Computed values

[r²SCAN] Re2SiGe (P21): computed E_gap = 0.00 eV
[r²SCAN] barium gallium selenide (BaGa4Se7) (Pc), neutral selenium vacancy (VSe) (site 4 of 7), 24-atom host supercell, chemical potentials taken from the elemental phases (remark: doubtful): formation energy = 2.98 eV
[GGA-PBEsol] magnesium cadmium zinc oxide (Mg2CdZnO4) (R-3m), neutral cadmium vacancy (VCd), cell size N_atoms = 32: computed maximum bandgap in the neighbourhood of the Fermi energy = 2.089 eV, computed E_LUMO − E_HOMO = 0.000 eV
[PW91] orthorhombic PtSi (Pnma), (010) surface, 5.5 Å film: density of states within about 0.2 eV of the Fermi energy = 0.408 states/eV per atom
[MACE-MPA-0+D3(BJ) (machine-learned potential)] Mo2Se3Te (Pmn2_1), neutral native selenium interstitial (Se_{i}), 24-atom host supercell, chemical potentials taken from the elemental phases (remark: doubtful: the cells may differ in a second way, such as a distortion that only some of them made, so their differences needn't come from the stated change): formation energy = 1.75 eV
[PBE+D3(BJ)] W2Se3S (Cm): length of lattice vector a = 25.93 Å, b = 3.249 Å, unit cell dimension c = 5.622 Å, theoretical density = 9.143 g/cc, average nearest-neighbor distance = 2.471 Å, lattice parameter β (conventional cell) = 102.4 degrees
[PBE+D3(BJ)] tungsten molybdenum telluride (WMoTe4) (Pm): length of lattice vector a = 6.294 Å, b = 3.487 Å, unit cell dimension c = 13.40 Å, theoretical density = 8.929 g/cc, average nearest-neighbor distance = 2.738 Å, lattice parameter β (conventional cell) = 92.17 degrees
[vdW-DF-C09] Cd3MgS2Se2 (P3m1), magnesium-site gold (AuMg), 1-in-4 replacement (remark: doubtful: the moment doesn't fit the electron count, so bands are partly filled on this k-mesh): total spin magnetic moment of the cell = 0.550 μB, maximum site-projected spin moment = 0.145 μB